Crystal, Space group, Functional, Width of hyperbolic range [eV], Mean interband ε2 from 800 to 2500 nm
Y3NiAl, No. 62, r2SCAN, 0.00, 40